Within SevenNet-0 (machine-learned potential), Ca5P8 in C2/m is found to have a volume of 23 Å³/atom.